First-principles data

crystal & case & functional & remark & result \\
\hline
the gas-phase oxidative addition Ru(PhEt) + HBr → RuH(PhEt)Br & PhEt: ethylbenzene & r²SCAN-D4//ωB97X-D3(BJ) (ωB97X-V for some structures) & the same calculation in ωB97M-V missed its lab check on transition metals' reaction enthalpies & reaction enthalpy at 298 K -280.6 kJ/mol \\
reaction of MoH$_{2}$Cl$_{2}$ with H$_{2}$ to form MoH$_{3}$Cl and HCl in the gas phase & - & r²SCAN-D4//ωB97X-D3(BJ) & the same calculation in ωB97M-V missed its lab check on transition metals' reaction enthalpies & reaction enthalpy at 298 K 147.4 kJ/mol \\
reaction of IrH$_{2}$F$_{4}$ with H$_{2}$ to form IrH$_{3}$F$_{3}$ and HF in the gas phase & - & r²SCAN-D4//ωB97X-D3(BJ) & the same calculation in ωB97M-V missed its lab check on transition metals' reaction enthalpies; a species has a lower, rearranged form; strong spin-orbit coupling is left out; a species is a high-lying quartet, not what would really form & reaction enthalpy at 298 K 49.5 kJ/mol \\
reaction of Sn(CH$_{3}$)(OH)$_{3}$ with H$_{2}$O to form Sn(OH)$_{4}$ and CH$_{4}$ in the gas phase & - & CCSD(T)//ωB97X-D3(BJ) & - & reaction enthalpy at 298 K -27.7 kJ/mol \\
gas-phase ligand-exchange reaction HfI$_{4}$ + Ga(CH$_{3}$)$_{3}$ → Hf(CH$_{3}$)I$_{3}$ + Ga(CH$_{3}$)$_{2}$I & - & ωB97M-V//ωB97X-D3(BJ) & not checked against measurements & reaction enthalpy at 298 K 10.9 kJ/mol; Gibbs energy of reaction at 100 °C and 1 bar 0.8 kJ/mol; Gibbs energy of reaction at 200 °C and 1 bar -2.8 kJ/mol; Gibbs energy of reaction at 300 °C and 1 bar -6.6 kJ/mol; Gibbs energy of reaction at 400 °C and 1 bar -10.5 kJ/mol \\
gas-phase addition of CH$_{3}$OH to CrO$_{2}$Cl$_{2}$ to form Cr(OHCH$_{2}$O)(OH)Cl$_{2}$ & - & ωB97M-V//ωB97X-D3(BJ) & not checked against measurements & reaction enthalpy at 298 K -251.8 kJ/mol; Gibbs energy of reaction at 100 °C and 1 bar -194.2 kJ/mol; Gibbs energy of reaction at 200 °C and 1 bar -178.7 kJ/mol; Gibbs energy of reaction at 300 °C and 1 bar -163.4 kJ/mol; Gibbs energy of reaction at 400 °C and 1 bar -148.4 kJ/mol \\
gas-phase oxidative-addition pathway from Ir(CH$_{2}$CHCH$_{2}$)(CO)$_{2}$ + CH$_{3}$CH$_{2}$I to Ir(CH$_{2}$CHCH$_{2}$)(C$_{2}$H$_{5}$)I(CO)$_{2}$ & - & r²SCAN-D4//ωB97X-D3(BJ) & the same calculation in ωB97M-V missed its lab check on transition metals' reaction enthalpies; the path may end in a higher isomer of the product & reaction enthalpy at 298 K -80.6 kJ/mol \\
gas-phase ligand-exchange reaction ZrHF$_{3}$ + BH$_{3}$ → ZrH$_{2}$F$_{2}$ + BH$_{2}$F & - & r²SCAN-D4//ωB97X-D3(BJ) & not checked against measurements & reaction enthalpy at 298 K 87.6 kJ/mol \\
reaction of Mo(CH$_{3}$O)Cl$_{4}$ with CH$_{3}$OH to form Mo(CH$_{3}$O)$_{2}$Cl$_{3}$ and HCl in the gas phase & - & r²SCAN-D4//ωB97X-D3(BJ) & the same calculation in ωB97M-V missed its lab check on transition metals' reaction enthalpies & reaction enthalpy at 298 K -27.8 kJ/mol \\
gas-phase protolysis Ru(CH3)Cp(CO)2 + CH3CH2OH → Ru(CH3CH2O)Cp(CO)2 + CH4 & - & ωB97M-V//ωB97X-D3(BJ) & this method missed its lab check on transition metals' reaction enthalpies & reaction enthalpy at 298 K 4.0 kJ/mol; Gibbs energy of reaction at 100 °C and 1 bar 16.9 kJ/mol; Gibbs energy of reaction at 200 °C and 1 bar 21.2 kJ/mol; Gibbs energy of reaction at 300 °C and 1 bar 25.6 kJ/mol; Gibbs energy of reaction at 400 °C and 1 bar 30.2 kJ/mol \\
reaction of SiHCl$_{2}$CH$_{3}$ with HCl to form SiHCl$_{3}$ and CH$_{4}$ in the gas phase & - & r²SCAN-D4//ωB97X-D3(BJ) & - & reaction enthalpy at 298 K -83.8 kJ/mol \\
gas-phase reaction MoO2Br2 + Si(OH)3(Si(OH)3) → MoO2(Si(OH)3)Br + SiBr(OH)3 & second reactant: a molecular model of an oxygen vacancy, which is an Si-Si bond; surface modeled: silica & PW6B95-D3(BJ)//ωB97X-D3(BJ) & not checked against measurements; a species has a lower, rearranged form & reaction enthalpy at 298 K 10.6 kJ/mol \\